DFT results

When Fe2Ga (I4/mcm, #140) is calculated with r2SCAN meta-GGA, the density is 7.698 g/cm³, the mean distance to the nearest neighbour is 2.381 Å, the lattice constant a is 5.653 Å, the lattice constant c is 4.899 Å and the mean distance from the Ga site to its 10 nearest neighbours is 2.478 Å.